Calculated properties

| compound | symmetry | case | theory | remark | result |
|---|---|---|---|---|---|
| monoclinic HfO2 | P21/c | Nb on Hf's site next to a vacancy of O, on the O site with 3 Hf neighbours at a mean 2.08 Å, net spin 1 μB at charge -2 and 2 μB at charge -3, in a metastable form at charge -2 | r²SCAN | the spin is unsure; from an extrapolated curve; such barriers missed their lab check, and real ones can be far lower | non-radiative electron-capture barrier by Marcus theory, starting from charge state -2 0.11 eV |
| monoclinic ordered Hf<sub>0.5</sub>Zr<sub>0.5</sub>O<sub>2</sub> | Pc | Mn substitutional on Hf, M<sub>tot</sub> = 4 μ_B at q = -1, M<sub>tot</sub> = 5 μ_B at q = -2 | HSE06 | such barriers missed their lab check, and real ones can be far lower | non-radiative electron-capture barrier by Marcus theory, starting from charge state -1 0.36 eV |
| Si | - | interstitial Cd, total spin moment of 1 μB in the +1 charge state and 0 μB in the 0 charge state, with a metastable structure in the 0 charge state | HSE06 | one charge is never the lowest (negative U); such barriers missed their lab check, and real ones can be far lower | non-radiative electron-capture barrier by Marcus theory, starting from charge state +1 1.57 eV |
| beta-Ga<sub>2</sub>O<sub>3</sub> | - | interstitial Ga, M<sub>tot</sub> = 0 μ_B at q = +3, M<sub>tot</sub> = 1 μ_B at q = +2 | HSE06 | one charge is never the lowest (negative U); the host also self-traps holes; from an extrapolated curve; such barriers missed their lab check, and real ones can be far lower | ΔE<sub>b</sub> for h⁺ capture (Marcus), initial charge state +2 0.76 eV |
| GaN | - | interstitial W, total spin moment of 2 μB in the +2 charge state and 1 μB in the +1 charge state, with a metastable structure in the +2 charge state | HISS | other motions may carry the capture; the carrier changes its orbital on the way; such barriers missed their lab check, and real ones can be far lower | ΔE<sub>b</sub> for h⁺ capture (Marcus), initial charge state +1 0.52 eV |
| beta-Si<sub>3</sub>N<sub>4</sub> | - | Ag substitutional on Si, M<sub>tot</sub> = 2 μ_B at q = -1, M<sub>tot</sub> = 1 μ_B at q = -2 | HSE06 | such barriers missed their lab check, and real ones can be far lower | ΔE<sub>b</sub> for h⁺ capture (Marcus), initial charge state -2 0.73 eV |
| InGaZnO4 | P2/m | Li on Zn's site, with its cations ordered, net spin 1 μB at charge 0 and 0 μB at charge -1 | DD-r²SCAN | from an extrapolated curve; such barriers missed their lab check, and real ones can be far lower | non-radiative electron-capture barrier by Marcus theory, starting from charge state 0 0.30 eV; classical barrier to hole trapping by the defect in charge state -1, from configuration-coordinate curves 0.00 eV; ΔE<sub>b</sub> for h⁺ capture (Marcus), initial charge state -1 0.00 eV |
| α-quartz SiO2 | P3221 | Nb on Si's site, net spin 0 μB at charge +1 and 1 μB at charge 0 | HISS | the carrier changes its orbital on the way; such barriers missed their lab check, and real ones can be far lower | non-radiative electron-capture barrier by Marcus theory, starting from charge state +1 0.83 eV; ΔE<sub>b</sub> for h⁺ capture (Marcus), initial charge state 0 2.35 eV |
| alpha-Al2O3 | R-3c | interstitial O, net spin 1 μB at charge +1 and 0 μB at charge 0 | HSE06 | the carrier changes its orbital on the way; such barriers missed their lab check, and real ones can be far lower | ΔE<sub>b</sub> for h⁺ capture (Marcus), initial charge state 0 0.03 eV |
| 3C-SiC | - | Ni substitutional on Si, M<sub>tot</sub> = 1 μ_B at q = +1, M<sub>tot</sub> = 2 μ_B at q = 0 | DD-r²SCAN | such barriers missed their lab check, and real ones can be far lower | ΔE<sub>b</sub> for h⁺ capture (Marcus), initial charge state 0 0.10 eV |
| ZnO | - | Li substitutional on Zn, M<sub>tot</sub> = 1 μ_B at q = 0, M<sub>tot</sub> = 0 μ_B at q = -1 | HISS | this level is far from its measurements; from an extrapolated curve; such barriers missed their lab check, and real ones can be far lower | non-radiative electron-capture barrier by Marcus theory, starting from charge state 0 0.56 eV; classical barrier to hole trapping by the defect in charge state -1, from configuration-coordinate curves 0.05 eV; ΔE<sub>b</sub> for h⁺ capture (Marcus), initial charge state -1 0.06 eV |
| zircon-type HfSiO<sub>4</sub> | - | interstitial H, M<sub>tot</sub> = 0 μ_B at q = +1, M<sub>tot</sub> = 1 μ_B at q = 0 | HSE06 | one charge is never the lowest (negative U); the carrier changes its orbital on the way; one vibration describes it poorly; from an extrapolated curve; such barriers missed their lab check, and real ones can be far lower | non-radiative electron-capture barrier by Marcus theory, starting from charge state +1 0.52 eV; ΔE<sub>b</sub> for h⁺ capture (Marcus), initial charge state 0 0.27 eV |